r2SCAN meta-GGA run on monoclinic lithium orthoantimonate (No. 13) finished: max. phonon frequency = 764 cm⁻¹, zone-center wavenumber ν_LO of the highest longitudinal mode = 764 cm⁻¹, mean phonon frequency = 384 cm⁻¹, T_D derived from the average phonon frequency = 737 K, maximum phonon gap = 20 cm⁻¹, zero-point vibrational energy = 71.4 meV per atom
r2SCAN meta-GGA run on cubic Cs2NaTlF6 (No. 225) finished: max. phonon frequency = 456 cm⁻¹, mean phonon frequency = 177 cm⁻¹, T_D derived from the average phonon frequency = 339 K, maximum phonon gap = 57 cm⁻¹, zero-point vibrational energy = 32.9 meV per atom, heat capacity per unit mass at constant volume and 298 K = 0.379 J g⁻¹ K⁻¹
r2SCAN+U run on orthorhombic Rb2FeF5 (No. 62) finished: max. phonon frequency = 564 cm⁻¹, zone-center wavenumber ν_LO of the highest longitudinal mode = 564 cm⁻¹, mean phonon frequency = 218 cm⁻¹, T_D derived from the average phonon frequency = 417 K, maximum phonon gap = 59 cm⁻¹, zero-point vibrational energy = 40.5 meV per atom
r2SCAN+rVV10 run on hexagonal LiBaSb (No. 194) finished: max. phonon frequency = 348 cm⁻¹, zone-center wavenumber ν_LO of the highest longitudinal mode = 348 cm⁻¹, mean phonon frequency = 153 cm⁻¹, T_D derived from the average phonon frequency = 293 K, maximum phonon gap = 93 cm⁻¹, zero-point vibrational energy = 28.4 meV per atom
r2SCAN meta-GGA run on Ca2BiInO6 (R-3) finished: max. phonon frequency = 668 cm⁻¹, zone-center wavenumber ν_LO of the highest longitudinal mode = 659 cm⁻¹, mean phonon frequency = 302 cm⁻¹, T_D derived from the average phonon frequency = 579 K, maximum phonon gap = 49 cm⁻¹, zero-point vibrational energy = 56.1 meV per atom
r2SCAN+U run on triclinic ScZrV2O6 (No. 1) finished: max. phonon frequency = 670 cm⁻¹, zone-center wavenumber ν_LO of the highest longitudinal mode = 659 cm⁻¹, mean phonon frequency = 364 cm⁻¹, T_D derived from the average phonon frequency = 699 K, maximum phonon gap = 9 cm⁻¹, zero-point vibrational energy = 67.8 meV per atom
r2SCAN+rVV10 run on tetragonal strontium phosphide (No. 122) finished: max. phonon frequency = 286 cm⁻¹, zone-center wavenumber ν_LO of the highest longitudinal mode = 286 cm⁻¹, mean phonon frequency = 146 cm⁻¹, T_D derived from the average phonon frequency = 280 K, maximum phonon gap = 7 cm⁻¹, zero-point vibrational energy = 27.2 meV per atom
r2SCAN+U run on tetragonal Sr3Fe2O5Cl2 (No. 139) finished: max. phonon frequency = 792 cm⁻¹, zone-center wavenumber ν_LO of the highest longitudinal mode = 787 cm⁻¹, mean phonon frequency = 259 cm⁻¹, T_D derived from the average phonon frequency = 497 K, maximum phonon gap = 90 cm⁻¹, zero-point vibrational energy = 48.2 meV per atom